Compound  Case  Theory  Remark  Energy change per molecule on reaction of the gas with the uncoated surface (negative if energy is released) [eV]
unfunctionalized Cu₂O(111)  ordered monolayer of the amine C8H19N (R-NH2 → RNH2*, R = octyl), grafting density 4.84 molecules/nm², 3 per simulation cell  r2SCAN+rVV10 on rev-vdW-DF2 geometries  not checked against measurements; a non-stoichiometric surface may be more stable; not every molecule is bonded to the surface; includes a rearrangement of the surface  -1.97